Task: estimate the r2SCAN result for Ba35PtO36 (Amm2).
Answer: shear modulus 28 GPa and Young's modulus 74 GPa

Task: estimate the r2SCAN+rVV10 result for CsSn9Se18 (P-3m1).
Answer: net moment 0.00 μB per atom

Task: estimate the r2SCAN+rVV10 result for the (103) surface of Ba2MgHgP2F2 (P-4m2).
Answer: surface energy 0.82 J/m²

Task: estimate the r2SCAN, with faces that a learned potential relaxed and DFT didn't result for Sr<sub>10</sub>V<sub>6</sub>O<sub>25</sub> (No. 174).
Answer: formation energy of a 5 nm particle, from slabs that a learned potential relaxed and DFT didn't -3.001 eV per atom

Q: What does PBEsol give for the (11-22) surface of Hf5Ir3B (P63/mcm)?
A: The work function is 4.00 eV.

Q: What does r2SCAN+rVV10 give for Sr<sub>2</sub>RuSi (No. 160)?
A: The volume is 30.7 Å³ per atom.

Task: estimate the HSE06 result for ZnIn<sub>2</sub>SnN<sub>4</sub> (No. 121).
Answer: calculated least direct gap 0.85 eV, calculated band gap with spin-orbit coupling 0.85 eV, density 6.74 g/cm³ and energy above competing phases 72 meV/atom

Task: estimate the r2SCAN result for W<sub>4</sub>Co<sub>4</sub>B<sub>3</sub>C (No. 6).
Answer: net moment 0.00 μB per atom

Q: What does r2SCAN give for Li<sub>2</sub>GaBS<sub>4</sub> (No. 7)?
A: The mean electron mass is 0.79 electron masses.

Q: What does the study of doping limits (r2SCAN, against HSE06's band edges) give for ScIn<sub>3</sub>S<sub>6</sub> (No. 146)?
A: The n-type doping limit below the conduction-band bottom is -0.17 eV, the p-type doping limit above the valence-band top is 0.79 eV and the higher doping limit is 0.79 eV.

Q: What does r2SCAN+rVV10 give for Mg<sub>8</sub>Hg<sub>2</sub>AlMoTe<sub>12</sub> (No. 1)?
A: The largest atomic moment is 3.18 μB, the magnetisation is 0.00 T and the lead of parallel spins over the best other order is -3 meV per magnetic atom.

Task: estimate the r2SCAN result for TaNi<sub>5</sub> (No. 216).
Answer: net moment 0.00 μB per atom